DFT results

* clean TiN(100), reaction Mo(CO)6 → Mo(CO)5* + CO* at a full inhibitor layer of butylamine (bound by BuNH2 → C4H10N* + ½ H2; 5.6 per nm²), 1.78 nm² supercell, gas pressure 10 Pa: transition-state theory on rev-vdW-DF2//r2SCAN+rVV10 (remark: not checked against measurements; from a constrained structure, not a true saddle; its electronic state is in doubt; the final products' energy is unknown; with estimated vibrations) log₁₀ of the net reaction rate per surface site (s⁻¹) at 150 °C, side reactions ignored -50.6, log₁₀ of the net reaction rate per surface site (s⁻¹) at 250 °C, side reactions ignored -41.3, log₁₀ of the net reaction rate per surface site (s⁻¹) at 350 °C, side reactions ignored -35.0
* OH-terminated amorphous HfO2 (6.7 OH nm⁻²), reaction Mo(cht)(CO)3 → Mo(cht)(CO)2* + CO (Mo(cht)(CO)3 = tricarbonyl(cycloheptatriene)molybdenum), 1.19 nm² supercell, gas pressure 10 Pa: transition-state theory on rev-vdW-DF2//r2SCAN+rVV10 (remark: this method missed its lab check on sticking probabilities; one patch of a glass that a learned potential made; the saddle may be that of another motion) log₁₀ of the net reaction rate per surface site (s⁻¹) at 150 °C, side reactions ignored -13.2, log₁₀ of the net reaction rate per surface site (s⁻¹) at 250 °C, side reactions ignored -11.2, log₁₀ of the net reaction rate per surface site (s⁻¹) at 350 °C, side reactions ignored -9.8, log₁₀ of the net reaction rate per surface site (s⁻¹) at 450 °C, side reactions ignored -8.7
* bare (0001) face of ruthenium, reaction HfCp(NMe2)3 → C11H22HfN3* + H* (by C-H scission; HfCp(NMe2)3 = (cyclopentadienyl)tris(dimethylamido)hafnium) at a full inhibitor layer of octylphosphonic acid (bound by OctPO3H2 → PC8H18O3* + ½ H2; 5.7 per nm²), less one molecule per cell,, 1.57 nm² supercell, gas pressure 10 Pa: transition-state theory on r2SCAN+rVV10 (remark: not checked against measurements; from a constrained structure, not a true saddle; the final products' energy is unknown; the inhibitors move aside, over an unknown barrier; the reference layer relaxed to a lower form; with estimated vibrations) log₁₀ of the net reaction rate per surface site (s⁻¹) at 150 °C, side reactions ignored -77.3, log₁₀ of the net reaction rate per surface site (s⁻¹) at 250 °C, side reactions ignored -63.9, log₁₀ of the net reaction rate per surface site (s⁻¹) at 350 °C, side reactions ignored -54.7
* W(110) with a (2×1) overlayer of 0.5 ML O in threefold hollow sites, reaction Hf(NMe2)4 → C8H23HfN4* + H* (by C-H scission, on the surface's metal atoms; Hf(NMe2)4 = tetrakis(dimethylamido)hafnium) at a full inhibitor layer of butanethiol (bound by BuSH → C4H9S* + ½ H2; 5.3 per nm²), 1.70 nm² supercell, gas pressure 10 Pa: transition-state theory on optB88-vdW//r2SCAN+rVV10 (remark: not checked against measurements; from a constrained structure, not a true saddle; the final products' energy is unknown; with estimated vibrations) log₁₀ of the net reaction rate per surface site (s⁻¹) at 150 °C, side reactions ignored -45.4, log₁₀ of the net reaction rate per surface site (s⁻¹) at 250 °C, side reactions ignored -38.1, log₁₀ of the net reaction rate per surface site (s⁻¹) at 350 °C, side reactions ignored -33.1
* bare (100) face of copper, reaction [C6H6N]* + MoCl5 → Cl* + [C6H6N]MoCl4* at a full inhibitor layer of aniline (bound by aniline → C6H6N* + ½ H2; 3.9 per nm²), 1.01 nm² supercell, gas pressure 10 Pa: transition-state theory on r2SCAN+rVV10 (remark: not checked against measurements; from a constrained structure, not a true saddle; the adsorbed precursor is ionized, so this holds only at about one per cell; the top may be a constrained point on the way into the layer; with estimated vibrations) log₁₀ of the net reaction rate per surface site (s⁻¹) at 250 °C, side reactions ignored -0.7, log₁₀ of the net reaction rate per surface site (s⁻¹) at 400 °C, side reactions ignored -0.6, log₁₀ of the net reaction rate per surface site (s⁻¹) at 550 °C, side reactions ignored -0.8
* OH-terminated amorphous SiO2 (4.1 OH nm⁻²), reaction AlH3(NMe3) → AlH3* + NMe3 (AlH3(NMe3) = trihydrido(trimethylamine)aluminium), 1.45 nm² supercell, gas pressure 10 Pa: transition-state theory on optB88-vdW//r2SCAN+rVV10 (remark: r2SCAN+rVV10 missed its lab check on sticking probabilities; one patch of a glass that a learned potential made; the saddle may be that of another motion; the slab has a lower form) log₁₀ of the net reaction rate per surface site (s⁻¹) at 150 °C, side reactions ignored -0.1, log₁₀ of the net reaction rate per surface site (s⁻¹) at 250 °C, side reactions ignored 2.5, log₁₀ of the net reaction rate per surface site (s⁻¹) at 350 °C, side reactions ignored 2.7, log₁₀ of the net reaction rate per surface site (s⁻¹) at 450 °C, side reactions ignored 2.8